Calculations on the reaction O-H* + SiH2Me2 → O-SiHMe2* + H2 (first ligand exchange) on a-SiO₂ at a surface coverage of 4.1 OH/nm² (1.45 nm² cell) with transition-state theory on rev-vdW-DF2//r2SCAN+rVV10 (remark: r2SCAN+rVV10 missed its lab check on barriers; one patch of a glass that a learned potential made) yield a log10(kf/s⁻¹) at 300 °C starting from the adsorbed pre-reaction complex of 0.2 and a log10(kf/s⁻¹) at 400 °C starting from the adsorbed pre-reaction complex of 2.0.
With rev-vdW-DF2, we obtain for an ordered monolayer of the phosphonic acid C12H27O3P (R-PO(OH)2 → RPO3* + H2, R = dodecyl) on clean gold (111) surface (remark: not checked against measurements; without the herringbone reconstruction; a small difference, which magnifies errors) a reaction energy per additional molecule as coverage goes from 3.43 to 3.92 nm⁻² (negative if favourable) of 0.1 eV and a reaction energy per additional molecule as coverage goes from 3.92 to 4.58 nm⁻² (negative if favourable) of 0.6 eV.